[DFT (PBEsol)] LiLa3Se4 in Pm-3m: ρ_calc = 5.78 g/cm3, E_hull (compound itself excluded from the hull) = 18 meV/atom, DOS at E_F = 0.29 per eV per atom